Compound, Symmetry, System, Functional, Remark, Result
HfN, Fm-3m, "free-standing 0.8 nm diameter [110] nanowire, 14 atoms per repeat, as Hf7N7, in a competing spin state with moments of up to 0.37 μB that sum to 0.41 μB", RPBE on rescaled r²SCAN geometries, -, total energy per 14-atom cell referenced to the spin configuration whose moments reach 0.42 μB and add up to 0.27 μB 0.014 eV
isolated Bi atom on 2×1-reconstructed Si(100) with each dimer atom capped by one H, -, -, rev-vdW-DF2, the same calculation in r2SCAN+rVV10 missed its lab check on barriers, lowest-barrier direction's hop activation energy 1.705 eV
single Si atom adsorbed on monolayer 1T-PtSe2, -, -, HSE06+D3(BJ)//r²SCAN+rVV10, "not checked against measurements; the adatom is metastable, as it's lower once it enters or rearranges the surface; D3's coefficients switch near this geometry", "E_ads (vs. isolated atom, negative = bound) -2.943 eV"
the third transition state in the aqueous cleavage of the Si-N bond of SiF3-NHBH2 (a cluster model of SiBN) by HF, -, "3 further explicit waters, etchant at 1 mol/L, associative path; at this point: Si-N breaks", ωB97M-V/SMD//B3LYP-D4, -, Si(central)–N(leaving) Wiberg index 0.17; intrinsic atomic orbital (IAO) charge on the Si center 2.15 e; IAO charge on the leaving N -0.81 e